crystal, space group, system, method, result
Cd5Hg3Se4Te4, R3m, -, BLYP, calculated Eg 0.0 eV
Hf2WN3, I4/mmm, -, GGA-PBEsol, density 14.74 g/cm3; average nearest-neighbor distance 2.176 angstrom; a-axis length 3.135 angstrom; c-axis length 13.36 angstrom; average of the 6 shortest interatomic distances from the W site 2.231 angstrom
K2Na2HfTe4, C222, -, rev-vdW-DF2, harmonic mean of the directional hole effective masses 0.828 m0
In4NPAs2, R3m, "uniaxial [1-100] strain of +2%, laterally clamped", GGA-PBEsol, calculated Eg 0.0 eV